Simulation summary

Q: What does one-shot HSE06 on r2SCAN+rVV10 orbitals and geometries give for a free-standing (110) film of 8 cation layers cut from polar orthorhombic (Pca21) ZrO2 (polar axis c, with 1 NH3 taken up on each face per 37 Å² cell) (remark: not checked against measurements; sensitive to the arrangement of H; the k-mesh can miss a band edge)?
A: The mean ionization potential (IP) of the top and bottom surfaces is 6.59 eV, the electron affinity averaged over both surfaces is 1.23 eV and the computed band gap Eg (counting any surface states) is 5.36 eV.

Task: estimate the HSE06 on r2SCAN+rVV10 geometries result for an unsupported 6-cation-layer (100) slab cleaved from ferroelectric o-HfO2 (Pca21) (polar axis c, 1×2 cell, bare) (remark: not checked against measurements; the k-mesh can miss a band edge).
Answer: mean ionization potential (IP) of the top and bottom surfaces 8.39 eV, electron affinity averaged over both surfaces 2.98 eV and computed band gap Eg (counting any surface states) 5.41 eV

Task: estimate the r2SCAN+rVV10 result for an unsupported 5-cation-layer (001) slab cleaved from ferroelectric o-Hf0.5Zr0.5O2 (Pca21) (polar axis c, Hf and Zr in alternate planes, bare, faces named by its polarization as cut) (remark: not checked against measurements; the film left that phase as it relaxed, and what it became depends on the search; the k-mesh can miss a band edge).
Answer: IP of the P+ surface 7.37 eV, ionisation potential at the negatively polarised face 7.32 eV, P+ surface electron affinity 3.28 eV, electron affinity of the negative polar surface 3.23 eV and computed band gap Eg (counting any surface states) 4.09 eV